DFT results

When undoped tetragonal Hf0.75Zr0.25O2 (P42/nmc) with charge-uncompensated vacancies on 3.12% of O sites (stress-free, one quasi-random Hf24Zr8O62 cell) is calculated with LDA (remark: the same calculation in r2SCAN+rVV10 missed its lab check), the energy relative to the polar orthorhombic Pca2_1 phase is 46.6 meV per formula unit.
We ran r2SCAN on Hf0.5Zr0.5O2:Y,Ce (antipolar Pbca, Y = 12.5% of cations, Ce = 6.25% of cations, compensating V_O = 3.12% of O sites) (stress-free, one quasi-random Hf13Zr13Y4Ce2O62 cell) (remark: not checked against measurements; the polar phase is strongly distorted; a more distorted form of the stress-free polar phase is lower) and found that its energy relative to the polar orthorhombic Pca2_1 phase is 8.0 meV per formula unit.